Q: What does r2SCAN with HSE06's shift give for Ge-Nb-Ti-Te-O glass (cation ratio Ge:Nb:Ti:Te = 33:26:22:19) (remark: a learned potential made the glass)?
A: The computed Tauc band gap is 4.09 eV and the refractive index n at λ = 633 nm is 2.081.